Calculated properties

crystal, system, method, remark, Fermi-referenced Rh 3d5/2 XPS binding energy calibrated to a single measured peak [eV], ΔBE(Rh 3d5/2) vs. the substrate peak [eV]
bare Rh(111), "surface Rh atom (bonded to 9 Rh, and to Zn of the adsorbate; level with the adsorbate-free surface's top heavy atom; one of 3 alike) beside reacted ZnMe2 (split into CH3Zn (on Rh) and CH3 (on Rh)), coverage 1.01 per nm²", PBEsol ΔSCF on r²SCAN+rVV10 geometries, "its lab check passed, but had no case like this; other products may be lower", 306.80, -0.41